Crystal; Symmetry; Method; Result
rhombohedral Al4 La1 Pd2 Ru1; #166; r²SCAN; "principal EFG component Vzz at the La site 4.81 ×10²¹ V/m²; EFG asymmetry (La) 0.00; abs(CQ) for La 23.9 MHz; highest La NQR frequency 5.13 MHz; principal EFG component Vzz at the Ru site 0.44 ×10²¹ V/m²; EFG asymmetry (Ru) 0.00"
monoclinic Br4 Fr2 Np1 O2; #14; r2SCAN+U; "6d orbital population per Np atom (occupied states) 1.8; occupied Np 6d band center relative to the valence band maximum -2.83 eV; 5f orbital population per Np atom (occupied states) 3.8; occupied Np 5f band center relative to the valence band maximum -1.58 eV; 2p orbital population per O atom (occupied states) 4.3; occupied O 2p band center relative to the valence band maximum -3.15 eV"
tetragonal Bi4 Ca8 H2 O1; #139; r2SCAN+rVV10; "energy above the ground-state hull 3 meV/atom; atomisation energy per atom 3.69 eV atom⁻¹; ρ 5.26 g/cm³; spin-orbit-corrected formation energy per atom -1.311 eV atom⁻¹"
tetragonal As1 Ba1 F1 Ga1; #129; r²SCAN; "CIELAB lightness L* 68; redness (a*) -7; CIE 1976 b* coordinate 0.00; chroma (C*ab) 7"
orthorhombic Ag3 Au2 Mg3; #47; r²SCAN; "average Bader charge of Mg 1.60 e; average Bader charge of Ag -0.62 e; average Bader charge of Au -1.46 e"
trigonal Ga2 Ti7; #164; r²SCAN; "Curie temperature 171 K; mean-field transition temperature TMF 246 K; paramagnetic Curie temperature θp -132 K; spin-wave bandwidth 216 meV"
cubic Mg1 Pd1 Yb4; #216; r²SCAN; "elastic tensor component C11 62.3 GPa; elastic tensor component C12 22.1 GPa; elastic tensor component C44 14.0 GPa"
rhombohedral Ga2 Pd3 S2; #166; r²SCAN; "absorption cross section per particle volume (C_abs/V) for a small sphere immersed in water, 400 to 700 nm 20 μm²/μm³; absorption cross section per particle volume (C_abs/V) for a small sphere immersed in water, 700 to 1350 nm 8.2 μm²/μm³"
triclinic F8 H2 Li1 Pd1; #2; r2SCAN+rVV10; "energy separation between the spin-up and spin-down valence band maxima 0.20 eV; opposite-spin CBM relative to the overall CBM 2.23 eV"
tetragonal Bi1 Pd6 Zn1; #123; r²SCAN; "absorption cross section per particle volume (C_abs/V) for a small sphere immersed in water, 400 to 700 nm 12 μm²/μm³; absorption cross section per particle volume (C_abs/V) for a small sphere immersed in water, 700 to 1350 nm 3.0 μm²/μm³"
Li4Pt2CdZn; P-4m2; r²SCAN; "5d orbital population per Pt atom (occupied states) 9.5; Pt 5d-band center vs. EF (occupied states) -2.87 eV; 4d orbital population per Cd atom (occupied states) 10; Cd 4d-band center vs. EF (occupied states) -9.00 eV; 3d orbital population per Zn atom (occupied states) 10; Zn 3d-band center vs. EF (occupied states) -7.19 eV"
hexagonal Fe3 Ru1 Ta2; #194; r²SCAN; magnitude of the Fe spin magnetic moment with spin-orbit coupling 2.50 μB